A15 Nb3Au(100) grown on trigonal Ge2Sb2Te5(0001), fit 2 was studied in r²SCAN+rVV10 (remark: this method failed a lab check: work of separation), where its interface separation energy equals 2.19 J m⁻².
cubic CeO2(110) grown on cubic K2Pt(110) was studied in r²SCAN+rVV10, where its interface separation energy equals 1.20 J m⁻², its closest atomic contact across the interface equals 2.62 angstrom and its interface dipole potential equals 0.815 eV.
cubic perovskite RbGeI3(110) grown on hexagonal WSe2(0001) was studied in r²SCAN+rVV10, where its interface separation energy equals 0.158 J m⁻², its closest atomic contact across the interface equals 3.66 angstrom and its interface dipole potential equals -0.0763 eV.
Within r²SCAN+rVV10, cubic ScPt(111) grown on hexagonal Ta2AlC(0001) is found to have an interface separation energy of 3.90 J m⁻², a closest atomic contact across the interface of 2.59 angstrom and a contact potential difference Φ(film) − Φ(substrate) of -0.802 eV.
TiO2(100) (P4_2/mnm) grown on tetragonal SrS2(100) was studied in r²SCAN+rVV10, where its interface separation energy equals 0.640 J m⁻², its closest atomic contact across the interface equals 2.46 angstrom and its interface dipole potential equals 0.923 eV.
Within r²SCAN+rVV10, β-SiB3(010) grown on tetragonal GeO2(110) is found to have an interface separation energy of 1.83 J m⁻², a closest atomic contact across the interface of 1.67 angstrom and an interface dipole potential of -0.802 eV.
Within r²SCAN+rVV10, fcc Cu(110) grown on cubic Tl2PtCl6(110), fit 3 (remark: this method failed a lab check: work of separation) is found to have an interface separation energy of 1.13 J m⁻².
Within r²SCAN+rVV10, fcc Cu(100) grown on orthorhombic GeAsSe(001) (remark: this method failed a lab check: work of separation) is found to have an interface separation energy of 1.02 J m⁻².
Within r²SCAN+rVV10, tetragonal MoSi2(110) grown on tetragonal InGaP2(100) [zincblende (110)] (remark: this method failed a lab check: work of separation) is found to have an interface separation energy of 1.67 J m⁻².
Within r²SCAN+rVV10, tetragonal MgF2(100) grown on tetragonal BaZrN2(001) is found to have an interface separation energy of 0.299 J m⁻², a closest atomic contact across the interface of 3.04 angstrom and an interface dipole potential of 0.335 eV.
Within r²SCAN+rVV10, rhombohedral NaLuS2(10-14) grown on hexagonal MoSe2(0001), fit 2 is found to have an interface separation energy of 0.329 J m⁻², a closest atomic contact across the interface of 3.48 angstrom and an interface dipole potential of -0.0319 eV.
Within r²SCAN+rVV10, face-centered cubic Au(111) grown on monoclinic GdNbO4(010) (remark: this method failed a lab check: work of separation) is found to have an interface separation energy of 0.571 J m⁻².